| Crystal | Case | Functional | Remark | Result |
|---|---|---|---|---|
| SnSSe (Se/Sn/S, bottom to top) atop monolayer ZrS2, AbC CaB stacking | atomic planes listed from the bottom, A/B/C for anions, layers strained to share one in-plane unit cell | optB86b-vdW | not checked against measurements | potential step (top vacuum minus bottom vacuum) -175.8 mV |
| ZrSSe-on-ZrS2 bilayer, AbC CbA stacked, with the ZrSSe layer ordered Se-Zr-S upward | atomic planes listed from the bottom, A/B/C for anions, layers strained to share one in-plane unit cell | optB86b-vdW | not checked against measurements | potential step (top vacuum minus bottom vacuum) 80.6 mV |
| a bilayer of ZrSSe (S-Zr-Se from the bottom) on PtSe2 in AbC AcB stacking | sites lettered from the bottom, anions in capitals, strained to a common lattice | HSE06-D3(BJ) on r2SCAN+rVV10 geometries | not checked against measurements | potential step (top vacuum minus bottom vacuum) 67.4 mV |
| ZrSSe/GaSe van der Waals bilayer in AbbA CaB stacking, upper ZrSSe layer with Se facing GaSe, S facing vacuum and Zr in between | atomic planes listed from the bottom, A/B/C for anions, layers strained to share one in-plane unit cell | HSE06-D3(BJ) on r2SCAN+rVV10 geometries | not checked against measurements | potential step (top vacuum minus bottom vacuum) 86.3 mV |
| parallel bilayer of CdI2-type ZnCl2 on HfS2 in AbC CaB stacking | atomic planes listed from the bottom, A/B/C for anions, layers strained to share one in-plane unit cell | HSE06-D3(BJ) on r2SCAN+rVV10 geometries | not checked against measurements | potential step (top vacuum minus bottom vacuum) 65.0 mV |
| parallel bilayer of H-WTe2 on HfS2 in AbC AbA stacking | atomic planes listed from the bottom, A/B/C for anions, layers strained to share one in-plane unit cell | optB86b-vdW | not checked against measurements; rough, as the gap is nearly or fully closed | potential step (top vacuum minus bottom vacuum) 481.9 mV; rigid-layer shear (C) mode frequency 15.1 1/cm; LB mode frequency (rigid-layer approximation) 27.3 1/cm |
| AP-stacked CdI2-type ZnBr2-on-ZrSe2 bilayer in the AbC AcB registry | atomic planes listed from the bottom, A/B/C for anions, layers strained to share one in-plane unit cell | rev-vdW-DF2 | not checked against measurements | potential step (top vacuum minus bottom vacuum) 141.7 mV; rigid-layer shear (C) mode frequency 15.3 1/cm; LB mode frequency (rigid-layer approximation) 30.7 1/cm |
| a bilayer of PtSSe (S-Pt-Se from the bottom) in AbC AcB stacking | sites lettered from the bottom, anions in capitals | HSE06-D3(BJ) on r2SCAN+rVV10 geometries | not checked against measurements | potential step (top vacuum minus bottom vacuum) 1480.2 mV |
| a bilayer of GaSe-type In2SeTe (Se-In-In-Te from the bottom) midway between AbbA BccB and AbbA CaaC stacking | sites lettered from the bottom, anions in capitals | HSE06-D3(BJ) on r2SCAN+rVV10 geometries | not checked against measurements | potential step (top vacuum minus bottom vacuum) 520.8 mV |
| ZrSSe on HfSe2 with the Se plane at the interface (Se-Zr-S upward), AbC BcA stacking | atomic planes listed from the bottom, A/B/C for anions, layers strained to share one in-plane unit cell | optB86b-vdW | not checked against measurements | potential step (top vacuum minus bottom vacuum) 11.6 mV; rigid-layer shear (C) mode frequency 10.0 1/cm; LB mode frequency (rigid-layer approximation) 30.3 1/cm |
| a bilayer of WSSe (Se-W-S from the bottom) on WSSe (S-W-Se from the bottom) in AbA BcB stacking | under a vertical pressure of 2 GPa, sites lettered from the bottom, anions in capitals | rev-vdW-DF2 | not checked against measurements | potential step (top vacuum minus bottom vacuum) -61.9 mV; rigid-layer shear (C) mode frequency 20.4 1/cm; LB mode frequency (rigid-layer approximation) 36.2 1/cm; splitting between the two highest valence bands at K 81 meV; V_top − V_bottom (mean electrostatic potential at each layer's atoms) -58.7 mV |
| a bilayer of ZrSSe (S-Zr-Se from the bottom) on SnSe2 in AbC BaC stacking | sites lettered from the bottom, anions in capitals, strained to a common lattice | optB86b-vdW | not checked against measurements | potential step (top vacuum minus bottom vacuum) -101.0 mV; rigid-layer shear (C) mode frequency 15.6 1/cm; LB mode frequency (rigid-layer approximation) 31.5 1/cm |
| bilayer of GaSe-type Ga2SeTe (Se-Ga-Ga-Te from the bottom) on ZrSe2 in AbC AbbA stacking | atomic planes listed from the bottom, A/B/C for anions, layers strained to share one in-plane unit cell | HSE06-D3(BJ) on r2SCAN+rVV10 geometries | not checked against measurements | potential step (top vacuum minus bottom vacuum) 331.1 mV |
| boron phosphide stacked AbA Ca on WSSe whose Se, W and S planes run from the bottom up | atomic planes listed from the bottom, A/B/C for anions, layers strained to share one in-plane unit cell | rev-vdW-DF2 | not checked against measurements | potential step (top vacuum minus bottom vacuum) -553.5 mV; LB mode frequency (rigid-layer approximation) 50.8 1/cm |
| a bilayer of GaSe-type Ga2SSe (S-Ga-Ga-Se from the bottom) on HfS2 in AbC AbbA stacking | sites lettered from the bottom, anions in capitals, strained to a common lattice | optB86b-vdW | not checked against measurements | potential step (top vacuum minus bottom vacuum) 258.3 mV; rigid-layer shear (C) mode frequency 16.4 1/cm; LB mode frequency (rigid-layer approximation) 29.5 1/cm |
| HfSSe (Se/Hf/S, bottom to top) atop monolayer HfSe2, AbC CaB stacking | atomic planes listed from the bottom, A/B/C for anions, layers strained to share one in-plane unit cell | rev-vdW-DF2 | not checked against measurements | potential step (top vacuum minus bottom vacuum) 47.8 mV |
| an antiparallel bilayer of CdI2-type ZnBr2 on PtSe2 in AbC AcB stacking | sites lettered from the bottom, anions in capitals, strained to a common lattice | HSE06-D3(BJ) on r2SCAN+rVV10 geometries | not checked against measurements | potential step (top vacuum minus bottom vacuum) 181.9 mV |
| bilayer of GaSe-type GaInS2 (S-In-Ga-S from the bottom) on SnSe2 in AbC AccA stacking | atomic planes listed from the bottom, A/B/C for anions, layers strained to share one in-plane unit cell | optB86b-vdW | not checked against measurements | potential step (top vacuum minus bottom vacuum) 281.7 mV; rigid-layer shear (C) mode frequency 14.4 1/cm; LB mode frequency (rigid-layer approximation) 27.7 1/cm |
| AbA BcB-stacked Janus bilayer MoSSe (Se-Mo-S/S-Mo-Se) | compressed along the stacking direction at 4 GPa, stacking written bottom first, anions in caps | optB86b-vdW | not checked against measurements | potential step (top vacuum minus bottom vacuum) -124.3 mV; rigid-layer shear (C) mode frequency 30.3 1/cm; LB mode frequency (rigid-layer approximation) 52.7 1/cm; splitting between the two highest valence bands at K 132 meV; V_top − V_bottom (mean electrostatic potential at each layer's atoms) -121.2 mV |
| bilayer of H-WSeTe (Se-W-Te from the bottom) in AbA AcA stacking | bottom-up stacking notation, uppercase anions | HSE06-D3(BJ) on r2SCAN+rVV10 geometries | not checked against measurements | potential step (top vacuum minus bottom vacuum) 1470.7 mV |
| parallel bilayer of MgCl2 on HfS2 in AbC CaB stacking | atomic planes listed from the bottom, A/B/C for anions, layers strained to share one in-plane unit cell | HSE06-D3(BJ) on r2SCAN+rVV10 geometries | not checked against measurements | potential step (top vacuum minus bottom vacuum) 65.3 mV |
| 3-layer stack of α-In2Se3 (fourfold side down) in AbBcA CaAbC BcCaB stacking | bottom-up stacking notation, uppercase anions | optB86b-vdW | not checked against measurements; rough, as the gap is nearly or fully closed | potential step (top vacuum minus bottom vacuum) -2346.9 mV; out-of-plane 2D polarization (positive upward) -20.78 pC/m |
| a parallel bilayer of H-WTe2 on SnS2 in AbC AbA stacking | sites lettered from the bottom, anions in capitals, strained to a common lattice | optB86b-vdW | not checked against measurements; rough, as the gap is nearly or fully closed | potential step (top vacuum minus bottom vacuum) 320.6 mV; rigid-layer shear (C) mode frequency 16.9 1/cm; LB mode frequency (rigid-layer approximation) 26.9 1/cm |
| a bilayer of MoSiGeN4 (N-Si-N-Mo-N-Ge-N from the bottom) on MoSi2N4 in AbBcBbA BaAcAaB stacking | sites lettered from the bottom, anions in capitals, strained to a common lattice | HSE06-D3(BJ) on r2SCAN+rVV10 geometries | not checked against measurements | potential step (top vacuum minus bottom vacuum) -586.1 mV |